DFT results

At the HSE06 level, SnGe2Si9 (space group Cm) shows a calculated largest eigenvalue gap in the neighborhood of the Fermi level of 0.869 eV and a calculated energy gap between occupied and unoccupied states of 0.869 eV.
According to HSE06, the (010) Ga2Al3As4Sb surface (space group Imm2) (8.2 Å film) has a conduction band minimum below the vacuum level of 3.9 eV.